Computed values

| Crystal | Symmetry | System | Theory | Remark | Result |
|---|---|---|---|---|---|
| calcium disilicide | R-3m | at stoichiometry | RPBE + transition-state theory with r²SCAN vibrations | the same calculation in r2SCAN missed its lab check on diffusion in compounds; a lower path may exist | E_a of the formula-unit net-transport diffusivity (not tracer) at 300 °C, ∥ c 5.37 eV; log10 of the mass-transport (not tracer) diffusion coefficient of whole formula units in cm²/s at 100 °C along the c axis -68.8; log10 of the mass-transport (not tracer) diffusion coefficient of whole formula units in cm²/s at 300 °C along the c axis -43.5; log10 of the mass-transport (not tracer) diffusion coefficient of whole formula units in cm²/s at 400 °C along the c axis -36.5 |
| nickel monosilicide | Pnma | 0.2 at.% Ni-rich | PBEsol + transition-state theory with r²SCAN vibrations | the same calculation in r2SCAN missed its lab check on diffusion in compounds; a lower path may exist | Arrhenius activation energy of the a-axis mass-transport diffusion coefficient of complete formula units (not a tracer coefficient) at 300 °C 2.47 eV; log10[D_f.u. (cm² s⁻¹)] for net mass transport, not tracer diffusion, at 100 °C, ∥ a -35.0; log10[D_f.u. (cm² s⁻¹)] for net mass transport, not tracer diffusion, at 300 °C, ∥ a -23.3; log10[D_f.u. (cm² s⁻¹)] for net mass transport, not tracer diffusion, at 400 °C, ∥ a -20.1 |
| RuSi | Pm-3m | 0.2 at.% excess Ru | RPBE + transition-state theory with r²SCAN vibrations | the same calculation in r2SCAN missed its lab check on diffusion in compounds; a lower path may exist | E_a(D_f.u., 300 °C) for net transport of whole formula units, non-tracer 3.72 eV; log10[D_f.u. (cm² s⁻¹)] for net mass transport of complete formula units, not tracer diffusion, at 100 °C -48.9; log10[D_f.u. (cm² s⁻¹)] for net mass transport of complete formula units, not tracer diffusion, at 300 °C -31.4; log10[D_f.u. (cm² s⁻¹)] for net mass transport of complete formula units, not tracer diffusion, at 400 °C -26.6 |
| PdSi | Pnma | 0.2 at.% excess Pd | RPBE + transition-state theory with r²SCAN vibrations | the same calculation in r2SCAN missed its lab check on diffusion in compounds; a lower path may exist | E_a of the formula-unit net-transport diffusivity (not tracer) at 300 °C, ∥ c 1.23 eV; log10 of the mass-transport (not tracer) diffusion coefficient of whole formula units in cm²/s at 100 °C along the c axis -22.3; log10 of the mass-transport (not tracer) diffusion coefficient of whole formula units in cm²/s at 300 °C along the c axis -16.5; log10 of the mass-transport (not tracer) diffusion coefficient of whole formula units in cm²/s at 400 °C along the c axis -14.9 |